{"compound": "Li2NiMn2TiO8", "space_group": "C2/m", "method": "r2SCAN+U", "electron density of states mass [m_e]": 7.6, "effective density of conduction states at 300 K [per cm³]": 5.3e+20, "distance to the next conduction band of its spin [eV]": 0.00, "hole mass [m_e]": 2.6, "hole density of states mass [m_e]": 5.7, "effective density of valence states at 300 K [per cm³]": 3.4e+20}